Calculated properties

We ran HSE06 ΔSCF on r²SCAN+rVV10 geometries on an O atom (bonded to 2 O) of intact adsorbed O3 on clean monoclinic HfO2(001) slab (surface coverage 0.95 nm⁻²) (remark: its lab check passed, but had no case like this; the surface is metastable, as it has a lower form; at best metastable, as a reacted form is lower; a bond of the surface opens; less sure, as electrons probably drifted into a level that the hole pulls down) and found that its O 1s binding energy (referenced to the vacuum level of the adsorbate-free surface, calibrated to one measured line) is 540.81 eV and its O 1s core-level shift with respect to the substrate line is 4.77 eV.
When a surface O atom (bonded to H and Si, and to Ti of the adsorbate; 3.3 Å below the adsorbate-free surface's top heavy atom) beside intact adsorbed TiBr4 on α-cristobalite SiO2(101) surface with 2.4 OSi(CH3)3 and 2.4 OH groups per nm² (surface coverage 0.61 nm⁻²) is calculated with HSE06 ΔSCF on r²SCAN+rVV10 geometries (remark: its lab check passed, but had no case like this; one of several forms of this termination), the O 1s binding energy (referenced to the vacuum level of the adsorbate-free surface, calibrated to one measured line) is 538.31 eV and the O 1s core-level shift with respect to the substrate line is 1.08 eV.